Calculated properties

r²SCAN+rVV10 predicts that monoclinic NiRhSb₆ (C2/m) has a volume of 24 Å³/atom.